Computed values

wurtzite-structure ZnS with 25% of its cation sites occupied by Ca, stress-free, Zn36Ca12S48 SQS supercell, one configuration, monodomain
functional: r²SCAN
remark: not checked against measurements
C11: 71 GPa
C12: 36 GPa
C13: 37 GPa
C33: 74 GPa
C44: 19 GPa

H-decorated P_Si near the (001) Si–Si4O5N2 interface, at a depth of 7.7 Å in the Si from interface 1
functional: HISS
remark: one site in one model; its depth differs with its charge; not checked against measurements
binding energy of H relative to a free H atom (positive if bound), charge state +1 before and after binding: 0.64 eV
BE relative to gas-phase atomic H (E_F − E_V = 0 in Si, positive = favorable binding): 1.28 eV

CH3O adsorbed on Ru(10-15) precovered with 0.6 cymene per nm², 1.69 nm² cell, cymene: p-cymene
functional: r2SCAN+rVV10//rev-vdW-DF2
remark: the same calculation in rev-vdW-DF2 missed its lab check on clean surfaces; the search may have missed a lower arrangement of the layer
formation energy w.r.t. CH4(g) + H2O(g) + H2(g): -0.07 eV

amorphous indium zinc oxide with an atomic In:Zn ratio of 5:1, O atom (neighbours Zn at 1.93 Å (which has 4 O), In at 2.05 Å (5 O), In at 2.13 Å (6 O)), quenched structure 5, no defects, broadening of 1 eV, energy axis shifted so the ZnO peak matches experiment
functional: r2SCAN with half a core hole
remark: not checked against measurements; a learned potential made the glass
σ_peak (O K-edge absorption, 1st of 3 peaks): 1.09 Mb
O K-edge XAS peak cross-section (peak 2 of 3): 0.93 Mb
O K-edge NEXAFS cross section at the 3rd of 3 maxima: 0.83 Mb